{"compound": "bare Mo(110) as against amorphous SiO2 with 4.1 × 10¹⁴ OH/cm²", "system": "initial uptake of MoO2Cl2 after the inhibitor butanoic acid (100 Pa; a full layer wherever it stays), precursor partial pressure 10 Pa", "method": "transition-state theory on r²SCAN+rVV10 (no better than guessing on published processes)", "remark": "this method missed its lab check on sticking probabilities; first steps on ideal surfaces, not a film's selectivity; one patch of a glass that a learned potential made; the slab has a lower form; this approach missed its lab check on selectivity; uptake on SiO2 is rough", "log10 of the uptake selectivity for Mo(110) over SiO2 (ratio of rates) at 250 °C": 12.1}